Mg2TeO5 (space group C2/c) | PBEsol | E_f: -1.98 eV atom⁻¹
CaAu₂In (space group P6₃/mmc) | r2SCAN | a-axis length: 4.739 angstrom | cell length c: 9.135 angstrom
In₄N₂PAs (space group P3m1) | r2SCAN+D4 | DOS within ~0.4 eV of EF: 0.083 states/eV per atom
Ag2SbAlS4 (space group P1), neutral S vacancy (site 4 of 4), 32-atom cell, from the pure elements | HSE06 (remark: doubtful: it includes the strain energy of another functional's geometry) | energy of formation: 1.24 eV
α-cristobalite GeO2 (space group P41212) | HISS | calculated bandgap energy: 6.63 eV [experiment: GeO2 (rutile, P42/mnm): band gap 4.68 eV]
La₂IrGe₃ (space group P6/mmm), substitutional barium on the lanthanum site (Ba_La) (next to 12 Ge), on 1 of 8 sublattice sites | MVS | DOS within ~0.4 eV of EF: 0.410 states/eV per atom
PrCo2B2 (space group I4/mmm) | HSE06 | total magnetic moment per atom: 0.37 μB/atom [experiment: saturation moment per atom 0.6 μB]
MgInAsSe (space group R3m) | HSE06 | volume per atom: 27.6 Å³ per atom
La₆AlCrO₂ (space group Fm3̄m) | MACE-MPA-0 (machine-learned potential) | isotropic shear modulus μ (Hill approximation): 28.89 GPa | Hill Young's modulus EH: 74.71 GPa | highest zone-center phonon frequency of the computed cell: 275.3 1/cm | mixing enthalpy with respect to Pm3̄m La₃AlO and Pm3̄m La₃CrO: 1.920 meV/atom | νH: 0.293 | longitudinal sound velocity vl (polycrystalline): 4.039 km s⁻¹
wurtzite GaN (space group P63mc), Cl substituting for N, 5.56% Cl | LDA | net spin magnetic moment per cell: 0.000 μ_B | maximum site-projected spin moment: 0.000 μ_B
Lu2Si2O7 (space group C2/m), Ta substituting for Lu, 25% Ta | LDA | net spin magnetic moment per cell: 2 μ_B | maximum site-projected spin moment: 1.286 μ_B
InSb2O4Cl (space group P4/mmm) | optB88-vdW | calculated bandgap energy: 0.99 eV